According to HSE06, SrCoF4 (space group #140) has a computed energy band gap of 4.98 eV. At the r2SCAN level, FrVN2 (space group #227) shows an electron DOS effective mass of 0.70 m_0, an effective conduction band density of states (300 K) of 1.5e+19 cm⁻³, an energy offset of the second conduction band from the first of 0.00 eV, a hole mass of 0.33 m_0, a DOS effective mass m*_DOS (holes) of 2.9 m_0 and a N_v at 300 K of 1.2e+20 cm⁻³. According to r2SCAN+rVV10, Rb3K2AgBr6 (space group #12) has a number of 4p electrons per bromine atom in filled states of 5.7 and an occupied Br 4p band center relative to the valence band maximum of -1.37 eV. At the r2SCAN level, Na2CdPdF6 (space group P21/c) shows a formation energy per atom of -2.32 eV/atom. At the r2SCAN level, Y2PdGa2 (space group #12) shows an average Bader charge of Y of 1.65 e, an average Bader charge of Pd of -1.37 e and an average Bader charge of Ga of -0.96 e. According to r2SCAN+rVV10 shifted to the HSE06 gap, C8H18S2Te (space group #15) has an E_onset (direct absorption, α = 1/μm) of 4.07 eV, a computed absorption onset energy minus bandgap of 0.40 eV, an E_onset (direct absorption, α = 10/μm) of 4.33 eV, a direct optical absorption coefficient α at λ = 589 nm of 0.00 per μm and an ideal solar conversion efficiency of a 0.5 micron thick PV cell without phonon-assisted absorption of 0.2 %. According to r2SCAN, the 237Np Mössbauer spectrum of Tl2NpI2Cl4 (space group #139) has an isomeric shift of Np referred to NpAl2 of -4 mm/s. At the r2SCAN+U level, CuMoSbO6 (space group #102) shows a mean atomic volume of 11.0 A^3/atom. According to r2SCAN+rVV10 shifted to the HSE06 gap, C11H12ClN3S2 (space group #2) has a refractive index at 589 nm in a direction 40° from the b axis of 1.60, a RI at 589 nm (vibration direction 39° from a) of 2.03 and a 589 nm refractive index for polarization 48° off the c-axis of 2.32. According to HSE06, RbCdAsO4 (space group #11) has a computed E_g (direct) of 4.37 eV and a computed band gap with SOC of 4.32 eV. According to r2SCAN, NiRuZnSn (space group F-43m) has an interband ε_2 at 0.5 eV of 48, an interband ε_2 at 0.75 eV of 26, an interband ε_2 at 1 eV of 22, an interband ε_2 at 1.25 eV of 19, an interband ε_2 at 1.5 eV of 19 and an interband ε_2 at 2 eV of 13. At the r2SCAN+rVV10 level, Hf4SnTe5 (space group C2/m) shows a mean atomic volume of 28.1 A^3/atom. According to r2SCAN, Sc2Fe3Ir (space group #194) has a net magnetization of 1.06 μ_B/atom. According to r2SCAN+rVV10 shifted to the HSE06 gap, K2USb2Se6 (space group #12) has a static refractive index n(0) of 2.65, a high-frequency dielectric constant ε_∞ of 7.03, an index of refraction at 589 nm of 2.90, a static electronic birefringence of 0.411, a birefringence at a wavelength of 589 nm of 0.587 and an E_onset (direct absorption, α = 1/μm) of 2.53 eV. According to r2SCAN, Ca2RuSn3 (space group P63/mmc) has a magnitude of e²qQ/h at the Ru site of 40.0 MHz, a highest Ru NQR frequency of 12.0 MHz, a V_zz at the Sn nucleus of -21.6 ×10²¹ V/m² and a Sn quadrupolar asymmetry parameter η_Q of 0.12. According to r2SCAN+rVV10, Ba3TiP3 (space group #64) has a saturation magnetisation μ_0M_s of 0.042 T and a spin polarisation at the Fermi level of 10 %.